First-principles data

We ran PBE0-D3(BJ)//ωB97X-D3(BJ) on dissociative electron capture by gaseous ReO<sub>2</sub>Cl<sub>3</sub> to give ReO<sub>2</sub>Cl<sub>2</sub> + Cl⁻ (remark: not checked against measurements) and found that its thermochemical threshold at 0 K is -1.55 eV. When the gas-phase dissociative ionization e⁻ + SiMe2(NHSiMe3) → SiMe2 + NHSiMe3⁺ (rearranged) + 2 e⁻ is calculated with CCSD(T)//ωB97X-D3(BJ) (remark: not checked against measurements), the thermochemical threshold at 0 K is 9.40 eV. We ran B2GP-PLYP-D3(BJ)//ωB97X-D3(BJ) on the gas-phase ion-pair formation e⁻ + TaO(OMe)2 → TaO(OMe)⁺ + OCH3⁻ + e⁻ (remark: not checked against measurements) and found that its thermochemical threshold at 0 K is 10.73 eV. We ran PBE0-D3(BJ)//ωB97X-D3(BJ) on the gas-phase dissociative electron attachment e⁻ + Pt(MeCp)Me3 → Pt(MeCp)Me2⁻ + CH3 (remark: not checked against measurements) and found that its thermochemical threshold at 0 K is 0.67 eV. We ran r2SCAN-D4//ωB97X-D3(BJ) on the gas-phase dissociative electron attachment e⁻ + CH3Cl → CH3 + Cl⁻ (remark: not checked against measurements) and found that its thermochemical threshold at 0 K is -0.18 eV. We ran ωB97M-V//ωB97X-D3(BJ) on the electron-attachment-induced fragmentation of vapor-phase SnF(NH<sub>2</sub>)<sub>2</sub> into Sn(NH<sub>2</sub>)<sub>2</sub>⁻ and neutral F (remark: not checked against measurements) and found that its thermochemical threshold at 0 K is 3.06 eV. We ran CCSD(T)//ωB97X-D3(BJ) on the gas-phase dissociative ionization e⁻ + GeO(OH)2 → Ge(OH)2 + O⁺ + 2 e⁻ (remark: not checked against measurements) and found that its thermochemical threshold at 0 K is 17.09 eV. When the gas-phase dissociative ionization e⁻ + MoCl2(NCMe)2 → MoCl(NCMe)2⁺ + Cl + 2 e⁻ (NCMe: acetonitrile) is calculated with PBE0-D3(BJ)//ωB97X-D3(BJ) (remark: not checked against measurements), the thermochemical threshold at 0 K is 9.60 eV. We ran B2GP-PLYP-D3(BJ)//ωB97X-D3(BJ) on the gas-phase ion-pair dissociation e⁻ + CF<sub>3</sub>CHO → CF<sub>3</sub>CO⁺ + H⁻ + e⁻ (parent molecule: trifluoroacetaldehyde) (remark: not checked against measurements) and found that its thermochemical threshold at 0 K is 11.91 eV. We ran PBE0-D3(BJ)//ωB97X-D3(BJ) on the gas-phase dissociative electron attachment e⁻ + InHEt → InEt + H⁻ (remark: not checked against measurements) and found that its thermochemical threshold at 0 K is 0.85 eV. We ran PBE0-D3(BJ)//ωB97X-D3(BJ) on the gas-phase ion-pair formation e⁻ + SiH2(thf) → SiH(thf)⁺ + H⁻ + e⁻ (thf: tetrahydrofuran) (remark: not checked against measurements) and found that its thermochemical threshold at 0 K is 8.34 eV. When the gas-phase dissociative electron attachment e⁻ + BHMe → BMe + H⁻ is calculated with PBE0-D3(BJ)//ωB97X-D3(BJ) (remark: not checked against measurements), the thermochemical threshold at 0 K is 2.73 eV. We ran CCSD(T)//ωB97X-D3(BJ) on the gas-phase dissociative ionization e⁻ + MoMe(CO)3 → MoMe(CO)2⁺ + CO + 2 e⁻ (remark: not checked against measurements) and found that its thermochemical threshold at 0 K is 8.83 eV. When the gas-phase dissociative electron attachment e⁻ + GeCp(OH) → Ge(OH) + Cp⁻ is calculated with r2SCAN-D4//ωB97X-D3(BJ) (remark: not checked against measurements), the thermochemical threshold at 0 K is 1.06 eV. We ran r2SCAN-D4//ωB97X-D3(BJ) on the gas-phase ion-pair formation e⁻ + GeMe3(NHMe) → GeMe3⁻ + NHMe⁺ (rearranged) + e⁻ (remark: not checked against measurements) and found that its thermochemical threshold at 0 K is 8.27 eV. When dissociative electron attachment to gas-phase GaCl(NH<sub>3</sub>) producing GaCl⁻ and NH<sub>3</sub> is calculated with r2SCAN-D4//ωB97X-D3(BJ) (remark: not checked against measurements), the thermochemical threshold at 0 K is 0.10 eV. We ran ωB97M-V//ωB97X-D3(BJ) on dissociative electron capture by gaseous RuH<sub>2</sub>(CO)<sub>2</sub> to give RuH(CO)<sub>2</sub> + H⁻ (remark: not checked against measurements) and found that its thermochemical threshold at 0 K is 2.14 eV. We ran ωB97M-V//ωB97X-D3(BJ) on the gas-phase electron-impact dissociative ionization Al(SiH<sub>3</sub>)Cl + e⁻ → Cl⁺ + Al(SiH<sub>3</sub>) + 2e⁻ (remark: not checked against measurements) and found that its thermochemical threshold at 0 K is 16.69 eV. We ran ωB97M-V//ωB97X-D3(BJ) on the gas-phase dissociative electron attachment e⁻ + GeMe3(acac) → GeMe2(acac)⁻ (rearranged) + CH3 (acac: acetylacetonato) (remark: not checked against measurements) and found that its thermochemical threshold at 0 K is 1.15 eV. We ran r2SCAN-D4//ωB97X-D3(BJ) on dissociative electron capture by gaseous WCl<sub>3</sub> to give WCl<sub>2</sub> + Cl⁻ (remark: not checked against measurements; a ground state's spin is unsure) and found that its thermochemical threshold at 0 K is 0.95 eV. When the gas-phase electron-impact dissociative ionization ZrCl<sub>3</sub>(NH<sub>2</sub>) + e⁻ → NH<sub>2</sub>⁺ + ZrCl<sub>3</sub> + 2e⁻ is calculated with B2GP-PLYP-D3(BJ)//ωB97X-D3(BJ) (remark: not checked against measurements), the thermochemical threshold at 0 K is 15.36 eV. When the gas-phase dissociative electron attachment e⁻ + AlMe2(acac) → AlMe(acac) + CH3⁻ (acac: acetylacetonato) is calculated with r2SCAN-D4//ωB97X-D3(BJ) (remark: not checked against measurements), the thermochemical threshold at 0 K is 3.61 eV. When the gas-phase ion-pair formation e⁻ + SOCl2 → SCl2⁺ + O⁻ + e⁻ is calculated with PBE0-D3(BJ)//ωB97X-D3(BJ) (remark: not checked against measurements), the thermochemical threshold at 0 K is 12.32 eV. We ran B2GP-PLYP-D3(BJ)//ωB97X-D3(BJ) on the gas-phase dissociative ionization e⁻ + Ti(NH2) → Ti + NH2⁺ + 2 e⁻ (remark: not checked against measurements; a ground state's spin is unsure) and found that its thermochemical threshold at 0 K is 14.31 eV.